| Crystal | System | Method | Remark | Result |
|---|---|---|---|---|
| HfO2(-111) (monoclinic, hydroxylated, 2.3 terminal OH nm⁻² + 2.3 bridging OH nm⁻²) | F atom (bonded to C; one of 6 alike) of intact adsorbed octafluorocyclobutane, coverage 0.76 per nm² | HSE06 ΔSCF on r2SCAN+rVV10 geometries | not checked against measurements | F 1s binding energy shift relative to F bonded to C in gas-phase C4F8 -0.40 eV |
| α-cristobalite SiO2(101) with 4.9 single silanols per nm² | F atom (in a molecule with no bond to the surface; bonded to C; one of 6 alike) of intact adsorbed hexafluoroacetylacetone (enol), coverage 0.61 per nm² | r2SCAN ΔSCF on r2SCAN+rVV10 geometries | not checked against measurements | F 1s core-electron binding energy (CEBE) shift referenced to an isolated Hhfac molecule (F attached to C, 1.35 Å from the adjacent heavy atom) 0.08 eV; initial-state part of the F 1s shift (relative to F bonded to C in gaseous Hhfac, 1.35 Å from its heavy neighbour) 0.59 eV; final-state (screening) part of the F 1s shift (relative to F bonded to C in gaseous Hhfac, 1.35 Å from its heavy neighbour) -0.51 eV |
| bare Si(100), with buckled dimers (p(2×2)) | F atom (bonded to Si; one of 2 alike) of intact adsorbed SiF2, coverage 0.85 per nm² | r2SCAN ΔSCF on r2SCAN+rVV10 geometries | not checked against measurements | F 1s binding energy shift relative to F bonded to Si in gas-phase SiF2 -2.21 eV; ΔBE_initial(F 1s) vs. F bonded to Si in SiF2(g) -0.06 eV; screening term in ΔE_B(F 1s) relative to Si-bound F in SiF2(g) -2.15 eV |
| amorphous Al2O3 with 7.2 OH groups/nm² | F atom (bonded to Al of the surface) of intact adsorbed SF4, coverage 0.90 per nm² | PBEsol ΔSCF on r2SCAN+rVV10 geometries | not checked against measurements; one small patch, and a learned potential made the glass; the surface is metastable, as it has a lower form; partly dissociated, with a bond stretched by over 18%; at best metastable, as a reacted form is lower | F 1s core-electron binding energy shift (ΔCEBE) from F attached to S by a bond of 1.66 Å in gaseous SF4 -2.22 eV |